## tetragonal Nb4Ni4P4Ta (No. 87)
r2SCAN meta-GGA results
electric field gradient Vzz at P: 1.41 ×10²¹ V/m²
quadrupole asymmetry parameter for phosphorus: 0.87

## monoclinic Ni3Te2 (No. 12)
r2SCAN+rVV10 results
imaginary part of the interband dielectric function at 0.5 eV: 47
imaginary part of the interband dielectric function at 0.75 eV: 42
imaginary part of the interband dielectric function at 1 eV: 31
imaginary part of the interband dielectric function at 1.25 eV: 17
imaginary part of the interband dielectric function at 1.5 eV: 7.6
imaginary part of the interband dielectric function at 2 eV: 10

## monoclinic CuO14P4V2 (No. 14)
r2SCAN+U results
E_form: -2.38 eV/atom

## SnBi (I-4m2)
r2SCAN+rVV10 results
real part of the dielectric constant at a wavelength of 633 nm: -32
imaginary dielectric function ε2(633 nm): 15

## orthorhombic GePtSiY (No. 63)
r2SCAN meta-GGA results
yttrium 4d occupation number per atom: 2.1
occupied Y 4d band center relative to the Fermi level: -2.86 eV
platinum 5d occupation number per atom: 8.9
occupied Pt 5d band center relative to the Fermi level: -4.91 eV
germanium 4s occupation number per atom: 1.4
occupied Ge 4s band center relative to the Fermi level: -9.24 eV

## HgInBr (P4/nmm)
r2SCAN+rVV10 results
ratio of absorption cross-section to particle volume for a small sphere suspended in water at wavelengths of 400 to 700 nm: 13 μm²/μm³
ratio of absorption cross-section to particle volume for a small sphere suspended in water at wavelengths of 700 to 1350 nm: 7.2 μm²/μm³

## orthorhombic GaTaZn (No. 38)
r2SCAN meta-GGA results
Ta 5d projected DOS at the Fermi level (states/eV per Ta atom): 0.42
Zn 3d projected DOS at the Fermi level (states/eV per Zn atom): 0.010
Ga 4s projected DOS at the Fermi level (states/eV per Ga atom): 0.007
Ga 4p projected DOS at the Fermi level (states/eV per Ga atom): 0.080

## hexagonal S4Se2W3 (No. 187)
r2SCAN+rVV10 shifted to the HSE06 gap results
computed onset energy in excess of the band gap Eg: 0.68 eV
energy at which direct absorption first reaches 10 per micrometre: 2.35 eV
absorption coefficient at 589 nm from direct transitions: 4.3 per μm
ideal solar cell efficiency η (thickness L = 0.5 μm, direct absorption): 14.3 %